Simulation summary

Fe4 Nb1 Pt1 [F-43m]
functional: r2SCAN+SOC
spin magnetisation: 1.36 T

Al5 Co24 [I-43m]
functional: r2SCAN+SOC
spin magnetisation: 1.50 T

AlCr2S4 [Fd-3m]
functional: r2SCAN+SOC
spin magnetisation: 0.63 T

MnFe4Ru [F-43m]
functional: r2SCAN+SOC
spin magnetisation: 1.12 T